First-principles data

The etch step (*O)2Si(CH3)2 + HCl(g) → (*O)SiCl(CH3)2 + *OH (HCl breaking the Si-O back bond) on amorphous SiO₂ with a surface Si-CH₃ density of 4.1 nm⁻² (reacting Si: initial d(Si-O) = 1.64, 1.65 Å, d(Si-C) = 1.84, 1.85 Å, 1.65 Å bond broken, 1.45 nm² supercell) was studied in r2SCAN+rVV10 (remark: may include the release of crowding strain; one patch of a glass that a learned potential made; one site of one small amorphous model; charges from the smooth valence density), where its sum of the Bader charges of the atoms from the gas phase (products adsorbed) equals -0.09 e.

Within r2SCAN+rVV10, the etch step *AlF + HF(g) → *AlF-F + H (on 1 O) (HF splitting its H-F bond) on Al₂O₃ (amorphous, F coverage 7.2 nm⁻²) (at a site with one Al that starts bonded to F at 1.78, O at 1.80, O at 1.88, O at 1.88 and O at 1.88 Å, 1.11 nm² cell) (remark: one patch of a glass that a learned potential made; one site of one small amorphous model; the surface is metastable, as it has a lower form; charges from the smooth valence density) is found to have a net charge of the gas-derived atoms at the transition state from Bader analysis of -0.08 e.

The etch step *AlF + HCl(g) → *AlF-Cl + H (on 1 N) (HCl splitting its H-Cl bond) on AlN(10-10) with each surface Al terminated by one F and each surface N by one H (periodic slab with a lateral area of 0.93 nm²) was studied in r2SCAN+rVV10 (remark: charges from the smooth valence density), where its net charge of the gas-derived atoms at the transition state from Bader analysis equals -0.15 e and its sum of the Bader charges of the atoms from the gas phase (products adsorbed) equals -0.44 e.

Within r2SCAN+rVV10, the etch step SOCl2(g) → Cl (on 3 Mo) + SOCl (near the surface, with no covalent bond to it) (SOCl2 breaking its S-Cl bond) on monolayer MoS2, with one top S in 16 missing (periodic slab with a lateral area of 1.40 nm²) (remark: charges from the smooth valence density) is found to have a net charge of the gas-derived atoms at the transition state from Bader analysis of -0.29 e.

The etch step *GaF2 + HCl(g) → *GaF2-Cl + H (on 1 F) (HCl splitting its H-Cl bond) on fluorinated β-Ga2O3(010), with 2.9 terminal F and 8.7 bridging F per nm² (at a site with one Ga that starts bonded to F at 1.75, F at 1.99, O at 1.87, O at 1.87 and O at 2.05 Å, 1.37 nm² cell) was studied in r2SCAN+rVV10 (remark: the path only exchanges a proton, and ends with the molecule whole; the surface is metastable, as it has a lower form; charges from the smooth valence density), where its net charge of the gas-derived atoms at the transition state from Bader analysis equals 0.05 e and its sum of the Bader charges of the atoms from the gas phase (products adsorbed) equals 0.19 e.

Within r2SCAN+rVV10, the etch step CF4(g) → CF3 (on 1 O) + F (on 1 Ga and 1 Zn) (CF4 breaking its C-F bond) on bare amorphous InGaZnO4 (1.16 nm² cell) (remark: one patch of a glass that a learned potential made; charges from the smooth valence density) is found to have a net charge of the gas-derived atoms at the transition state from Bader analysis of -0.20 e and a sum of the Bader charges of the atoms from the gas phase (products adsorbed) of -0.21 e.

Within r2SCAN+rVV10, the etch step *ZrF5 + HCl(g) → *ZrF5-Cl + H (on 1 O) (HCl splitting its H-Cl bond) on fluorinated monoclinic ZrO2(-111), with 18.0 F per nm² (periodic slab with a lateral area of 1.33 nm²) (remark: the surface is metastable, as it has a lower form; charges from the smooth valence density) is found to have a net charge of the gas-derived atoms at the transition state from Bader analysis of 0.09 e.

Within r2SCAN+rVV10, the etch step HCl(g) → Cl (on 3 In) + H (on 1 O) (HCl splitting its H-Cl bond, starting over In and O) on In₂O₃(111) (bixbyite, fluorinated, 3.4 bridging F/nm²) (periodic slab with a lateral area of 1.78 nm²) (remark: charges from the smooth valence density) is found to have a sum of the Bader charges of the atoms from the gas phase (products adsorbed) of 0.01 e.

Within r2SCAN+rVV10, the etch step *YF2 + HCl(g) → *YF2-Cl + H (on 1 O) (HCl splitting its H-Cl bond) on Y₂O₃(111) (bixbyite, fluorinated, 3.1 bridging F/nm²) (periodic slab with a lateral area of 1.94 nm²) (remark: charges from the smooth valence density) is found to have a sum of the Bader charges of the atoms from the gas phase (products adsorbed) of -0.11 e.

Within r2SCAN+rVV10, the etch step (*N)2SnF2 + H2O(g) → (*N)SnF2(OH) + *NH (H2O breaking the Sn-N back bond; once the site has reacted with 1 HF; Sn in place of the reacting Si atom; the site also has a dative bond to *NH2) on β-Si₃N₄(0001) with a mixed termination of 6.0 NH₂ nm⁻² and 6.0 NH nm⁻² (periodic slab with a lateral area of 1.50 nm²) (remark: charges from the smooth valence density) is found to have a sum of the Bader charges of the atoms from the gas phase (products adsorbed) of -0.19 e.

The reaction Hf(NMe2)4 → Hf(NMe2)3* + NMe2* (dissociative adsorption) on unfunctionalized a-HfO₂ (periodic cell with a 1.19 nm² cross section) was studied in r2SCAN+rVV10 (remark: one patch of a glass that a learned potential made; charges from the smooth valence density), where its total Bader charge of the atoms that came from the gas (with the products adsorbed) equals 0.17 e.

The etch step (*C)3SiH + HF(g) → (*C)2SiHF + *CH (HF breaking the Si-C back bond) on 4H-SiC(0001) surface with each topmost Si atom terminated by one H atom (periodic slab with a lateral area of 0.98 nm²) was studied in r2SCAN+rVV10 (remark: on the hexagonally stacked one of this polytype's two terraces; charges from the smooth valence density), where its net charge of the gas-derived atoms at the transition state from Bader analysis equals -0.24 e and its sum of the Bader charges of the atoms from the gas phase (products adsorbed) equals -0.97 e.